DFT results

Rb$_2$HgO$_2$ [I4/mmm, tetragonal] / r2SCAN / elastic shear modulus 13 GPa / elastic modulus (E) 33 GPa